Calculated properties

ordered Ba0.5Sr0.5Au2AlSn [Imma] | DFT-PBEsol | energy of mixing from BaAu2AlSn and SrAu2AlSn in the P4/nmm structure 0.029 meV/atom